Formula, Symmetry, Theory, Remark, Mixing enthalpy with respect to Fm-3m CuSn₂ and Fm-3m CuPb₂ [meV per atom]
cubic Cu₄SnPb₇, "P-43m, No. 215", PBEsol+D3, doubtful: it includes the strain energy of another functional's geometry, 3.761